Computed values

Formula	Space group	System	Method	Remark	Result
Pd2Co2Ni2Ge3	#38	-	DFT-PBEsol	-	volume per atom 12.7 A^3/atom
bridgmanite (magnesium metasilicate)	-	Cr on the Mg site (Cr_Mg), 1 in 8	DFT-r2SCAN	doubtful: it includes the strain energy of another functional's geometry	substitution energy E_sub 3.52 eV